Compound & Space group & Functional & Density [g/cm³] & Mean distance to the nearest neighbour [Å] & Lattice constant a [Å] & Lattice constant c [Å] & Mean distance from In to its 6 nearest neighbours [Å] & Mean distance from La to its 6 nearest neighbours [Å] \\
\hline
rhombohedral LaIn$_2$ScO$_6$ & R3 & DFT-PBEsol & 6.369 & 2.126 & 5.594 & 14.71 & 2.204 & 2.453 \\